## intermetallic BaPtZn (space group #187)
PBEsol results
cell volume per atom: 25 Å3/atom